Calculated properties

h-boron nitride in P6_3/mmc, no. 194, O-O pair (O_N–O_N), at the measured lattice, charge +1, spin 1/2, about Cs symmetry, nucleus: N with 3 B at 1.45 Å, 3.9 Å from the atom with the most spin, mean of 2 alike by HSE → isotropic ¹⁴N hfcc 0.61 MHz, ¹⁴N dipolar HFCC A_dip (A∥ = A_iso + 2A_dip) 0.17 MHz, ¹⁴N nuclear quadrupole coupling constant -0.05 MHz, atomic spin population (Voronoi partitioning) 0.002 electrons, spin-up minus spin-down p occupation in the atom's PAW sphere 0.001 electrons